formula & case & functional & remark & free-surface segregation energy from a substitutional site in bulk Mo (negative if bound) (solute at its most stable site on either fracture surface) [eV] \\
\hline
Ag at the Σ7 (321)[-111] symmetric tilt grain boundary in bcc Mo & Γ = 1/0.93 atoms/nm² & DFT (r2SCAN) & not checked against measurements & -2.29 \\